Calculated properties

r2SCAN meta-GGA predicts that YAl2BP4 in Imm2, orthorhombic has a density of electronic states g(E) within roughly 0.2 eV on either side of the Fermi level of 0.283 states/eV per atom.
LDA+U predicts that Fe3GeO4 in I-42m, tetragonal (at 3 GPa) (remark: not the ground state) has a density of electronic states g(E) within roughly 0.2 eV on either side of the Fermi level of 0.369 states/eV per atom, a degree of spin polarisation around EF of -100 % and a maximum spin magnetic moment on a single atom of 3.842 Bohr magnetons.
OFR2 predicts that Ta2Cu3 in I4/mmm, tetragonal has a density of electronic states g(E) within roughly 0.2 eV on either side of the Fermi level of 0.800 states/eV per atom.
r2SCAN meta-GGA gives PdAu5Ga2Bi2 in P3m1, trigonal a density of electronic states g(E) within roughly 0.2 eV on either side of the Fermi level of 0.340 states/eV per atom.